Calculations on SnGe3 in Pmn21, No. 31 with PBE yield a lattice constant a of 4.214 Å, a lattice constant b of 6.956 Å, a lattice constant c of 7.313 Å, a density of 5.215 g/cm³, a mean distance to the nearest neighbour of 2.536 Å and a shortest distance between two atoms other than H of 2.491 Å.
With PBEsol, we obtain for Ca2MnFeSi2 in P-4m2 a lattice constant a of 3.873 Å and a lattice constant c of 7.492 Å.